First-principles data

## elementary step CH₃CHC(O)CHCCHC* + O* → CH₂CHC(O)CHCCHC* + OH* on Ru(0001)
harmonic transition-state theory on r2SCAN+rVV10//rev-vdW-DF2 results
remark: the same calculation in rev-vdW-DF2 missed its lab check on barriers
log10 of the forward rate coefficient in s⁻¹ per surface site at 200 °C, for unit coverages of the reactants: -1.0
log10 of the forward rate coefficient in s⁻¹ per surface site at 300 °C, for unit coverages of the reactants: 1.4
log10 of the forward rate coefficient in s⁻¹ per surface site at 400 °C, for unit coverages of the reactants: 3.2
300 °C reverse rate constant per site at unit coverages, log10(k/s⁻¹): 2.4

## reaction Mo((CH3)3CN)2(N(CH3)2)2* → Mo((CH3)3CN)(N(CH3)2)2* + (CH3)3CN* on Mo(110) precovered with 4.6 H per nm², periodic surface cell of 1.75 square nanometres
harmonic transition-state theory on optB88-vdW//rev-vdW-DF2 results
remark: the same calculation in rev-vdW-DF2 missed its lab check on clean surfaces' barriers; may be too fast, as any rise to the separated fragments isn't counted
log₁₀ of the forward rate constant k_f (s⁻¹) at 200 °C: 8.2
log₁₀ of the forward rate constant k_f (s⁻¹) at 300 °C: 9.1
log₁₀ of the forward rate constant k_f (s⁻¹) at 400 °C: 9.8
log10 of the reactive sticking coefficient at 300 °C, neglecting site blocking by the layer: 0.0

## C₂H₅(ads) → CH₃CH(ads) + H(ads) on CoSi(100) with mixed Co/Si termination
harmonic transition-state theory on optB88-vdW//rev-vdW-DF2 results
remark: the same calculation in rev-vdW-DF2 missed its lab check on barriers
log₁₀ of the forward rate constant k_f (s⁻¹) at 200 °C: 8.6
log₁₀ of the forward rate constant k_f (s⁻¹) at 300 °C: 9.4
log₁₀ of the forward rate constant k_f (s⁻¹) at 400 °C: 9.9
300 °C reverse rate constant per site at unit coverages, log10(k/s⁻¹): 12.3

## reaction RhCp(CO)2* → RhCp(CO)* + CO* on Rh(111) precovered with 1.3 (Cp) per nm², periodic surface cell of 1.57 square nanometres
harmonic transition-state theory on r2SCAN+rVV10//rev-vdW-DF2 results
remark: the same calculation in rev-vdW-DF2 missed its lab check on clean surfaces' barriers; it may split as it lands; the slab's lower magnetic state isn't used; may be too fast, as any rise to the separated fragments isn't counted
log₁₀ of the forward rate constant k_f (s⁻¹) at 200 °C: 11.8
log₁₀ of the forward rate constant k_f (s⁻¹) at 300 °C: 12.0
log₁₀ of the forward rate constant k_f (s⁻¹) at 400 °C: 12.1

## iodine transfer to the surface (SiH₂I₂* → SiH₂I* + I*) on tetragonal MoSi₂(112) with Si termination and an initial Si adatom density of 16.9 nm⁻², periodic surface cell of 1.24 square nanometres
harmonic transition-state theory on RPBE//rev-vdW-DF2 results
remark: the surface itself rearranges; the layer rearranges into a lower form than its reference; the layer has a lower arrangement that the search missed; counts from the reactant's rearranged layer; the reactant is unbound in this method, so this means little
log₁₀ of the forward rate constant k_f (s⁻¹) at 200 °C: 8.7
log₁₀ of the forward rate constant k_f (s⁻¹) at 300 °C: 9.4
log₁₀ of the forward rate constant k_f (s⁻¹) at 400 °C: 9.8

## reaction Ir(acac)(CO)2* + O* → Ir(acac)(CO)* + CO2* on Ir(211), acac: acetylacetonate
harmonic transition-state theory on r2SCAN+rVV10//rev-vdW-DF2 results
remark: the same calculation in rev-vdW-DF2 missed its lab check on barriers; only an estimate, as no saddle converged
log10 of the forward rate coefficient in s⁻¹ per surface site at 200 °C, for unit coverages of the reactants: -8.6
log10 of the forward rate coefficient in s⁻¹ per surface site at 300 °C, for unit coverages of the reactants: -5.0
log10 of the forward rate coefficient in s⁻¹ per surface site at 400 °C, for unit coverages of the reactants: -2.4
300 °C reverse rate constant per site at unit coverages, log10(k/s⁻¹): 2.5

## dissociation of adsorbed SiH₃F into adsorbed SiH₂F and H on Si/Ti-terminated C54 TiSi₂(131) (a < b < c setting)
harmonic transition-state theory on RPBE//rev-vdW-DF2 results
log₁₀ of the forward rate constant k_f (s⁻¹) at 200 °C: 12.7
log₁₀ of the forward rate constant k_f (s⁻¹) at 300 °C: 12.8
log₁₀ of the forward rate constant k_f (s⁻¹) at 400 °C: 12.9
300 °C reverse rate constant per site at unit coverages, log10(k/s⁻¹): 8.1
log10 of the reactive uptake coefficient per gas-surface collision at T = 300 °C: 0.0

## the reaction Ti(CH3)Cl3* + AlCl2* → Ti(CH3)Cl2* + AlCl3* on Al-terminated γ-TiAl(110)
harmonic transition-state theory on optB88-vdW//rev-vdW-DF2 results
remark: the same calculation in rev-vdW-DF2 missed its lab check on barriers
log10 of the forward rate coefficient in s⁻¹ per surface site at 200 °C, for unit coverages of the reactants: 8.6
log10 of the forward rate coefficient in s⁻¹ per surface site at 300 °C, for unit coverages of the reactants: 9.3
log10 of the forward rate coefficient in s⁻¹ per surface site at 400 °C, for unit coverages of the reactants: 9.7
300 °C reverse rate constant per site at unit coverages, log10(k/s⁻¹): 11.6

## MoO₂(NH₂)Br₂* rearrangement to MoO₂(HBr)(NH)Br* over Mo/N-terminated β-Mo₂N(001)
harmonic transition-state theory on optB88-vdW//rev-vdW-DF2 results
remark: the same calculation in rev-vdW-DF2 missed its lab check on barriers
log₁₀ of the forward rate constant k_f (s⁻¹) at 200 °C: -1.7
log₁₀ of the forward rate constant k_f (s⁻¹) at 300 °C: 0.9
log₁₀ of the forward rate constant k_f (s⁻¹) at 400 °C: 2.8
log10(k_rev/s⁻¹) at 300 °C: 12.4

## CH₂(ads) → CH(ads) + H(ads) on Al-terminated Al₃Ta(110)
harmonic transition-state theory on RPBE//rev-vdW-DF2 results
log₁₀ of the forward rate constant k_f (s⁻¹) at 200 °C: 3.0
log₁₀ of the forward rate constant k_f (s⁻¹) at 300 °C: 4.8
log₁₀ of the forward rate constant k_f (s⁻¹) at 400 °C: 6.1
300 °C reverse rate constant per site at unit coverages, log10(k/s⁻¹): 10.8

## reaction Ru(acac)2(CO)2* → Ru(CH3C(O)CC(CH3)O)(acac)(CO)2* + H* on Al-terminated RuAl(100) precovered with 1.9 acac per nm², 1.61 nm² cell, acac: acetylacetonate
harmonic transition-state theory on RPBE//rev-vdW-DF2 results
remark: the barrier may be too high, as the path starts above the reactants' lowest state; may be too fast, as any rise to the separated fragments isn't counted; the reactant is unbound in this method, so this means little
log₁₀ of the forward rate constant k_f (s⁻¹) at 200 °C: -1.9
log₁₀ of the forward rate constant k_f (s⁻¹) at 300 °C: 0.5
log₁₀ of the forward rate constant k_f (s⁻¹) at 400 °C: 2.3